formula	space group	system	functional	calculated smallest direct gap [eV]
FInSe	C2/m	-	r2SCAN+rVV10	1.897
SSb<sub>2</sub>SeTe	Cm	sheet, 1 layer	r2SCAN+D4	0.994